Calculated properties

V5Se4 (No. 12), vacancy-mediated Se self-diffusion, path: the easiest that leads in all three directions by r2SCAN on a learned potential's paths => E_m (3D) 3.71 eV
C (No. 227), S-O pair (S_C–O_C) by HSE (remark: O_C–S_C(-2) has rearranged away from the named sites) => binding energy E_b (positive if bound) for (O_C–S_C)^-2 formed from O_C^-2 + S_C^0 5.99 eV